Calculated properties

Na2CdSnS4 in I-4, neutral S vacancy by HSE06 → total magnetic moment change ΔM upon vacancy formation 0.00 μB